Simulation summary

formula	space group	case	measured	functional	remark	result
β-FeSi₂	-	point defect Cl_Si (site 1 of 2), 1 in 16	-	r2SCAN	-	total spin moment ms of the cell 1 Bohr magnetons; maximum site-projected spin moment 0.684 Bohr magnetons
VMo6	R-3m	-	-	SevenNet-l3i5 (machine-learned potential)	-	volume per atom 16 Å³/atom
YWN3	C2/c	(001) surface, 8.7 Å film	-	r2SCAN	-	IP 5.7 eV
Ir₅Au	P2/m	-	-	HSE06	-	near-Fermi-level density of states (DOS, window half-width ≈ 0.4 eV) 0.864 states/eV per atom
CsKS	P4/nmm	(100) surface, 12.6 Å film	-	PBEsol	-	IP 3.0 eV
TiCuAl	P-6m2	-	-	EAM (force field)	doubtful: it relaxed to a cell whose proportions differ from the given one's by over 8%	elastic stiffness constant C44 13.86 GPa; isotropic Poisson ratio (VRH) 0.325; isotropic aggregate VP 4.219 km s⁻¹; transverse elastic wave velocity in the polycrystal 2.149 km s⁻¹; Debye temperature derived from elastic moduli 286.7 K
Nb₅IrRh₄	P4/mmm	(101) surface, 11.2 Å film	-	PBEsol	-	near-Fermi-level density of states (DOS, window half-width ≈ 0.2 eV) 0.873 states/eV per atom
MgHf₄InN₂	P-6m2	-	-	MVS	-	near-Fermi-level density of states (DOS, window half-width ≈ 0.2 eV) 0.389 states/eV per atom
Ta₅In	C2/m	point defect Zr_Ta (site 1 of 3), 1 in 20	-	PBEsol	-	near-Fermi-level density of states (DOS, window half-width ≈ 0.4 eV) 0.890 states/eV per atom
Be₃ZnSe₄	P-43m	point defect I_Se, 1 in 32	-	MS0	-	calculated largest Eg near the Fermi energy 3.120 eV; calculated E_LUMO − E_HOMO 0.000 eV
corundum-type Ti2O3	R-3c	-	-	PBEsol+U	-	near-Fermi-level density of states (DOS, window half-width ≈ 0.4 eV) 0.456 states/eV per atom
ZrW₂O₈	Pmn2₁	point defect F_O (site 4 of 6), 1 in 32	undoped ZrW2O8 (P213): band gap = 4.0 eV (powder)	HSE06	-	calculated largest Eg near the Fermi energy 3.589 eV; calculated E_LUMO − E_HOMO 1.264 eV; total spin moment ms of the cell 1 Bohr magnetons; maximum site-projected spin moment 0.410 Bohr magnetons
Be12W	I4/mmm	neutral Be vacancy (12-fold site), 52-atom cell	-	PBEsol	-	near-Fermi-level density of states (DOS, window half-width ≈ 0.4 eV) 0.163 states/eV per atom
Ti₆N₅	C2/m	(110) surface, 4.3 Å film	-	PBEsol	-	electron work function 3.3 eV
Cd₃HgSe₄	Pmc2₁	-	-	r²SCAN+D3(BJ)-ATM+SOC	doubtful: it includes the strain energy of another functional's geometry	formation enthalpy -0.6 eV atom⁻¹
Li2O	P42/mnm	(001) surface, 4.6 Å film	-	HSE06	-	mean nearest-neighbour distance 1.782 Å; extent of the slab's atomic coordinates along the surface normal 2.916 Å; shortest interatomic contact 1.743 Å